## monoclinic Ca₂Nb₂O₇, (10-1) facet, O-terminated, with O and Ca beneath, from the bulk band edges
DFT (r2SCAN) results
electron affinity: 3.31 eV

## tetragonal Li₂CN₂ (space group I4/mmm), V_{N} defect, in the growth environment that most promotes this defect
r2SCAN with HSE06 band edges results
formation energy at the VBM for charge state +1: -1.58 eV
formation energy at the VBM for charge state 0: 2.09 eV
formation energy at the VBM for charge state -1: 6.80 eV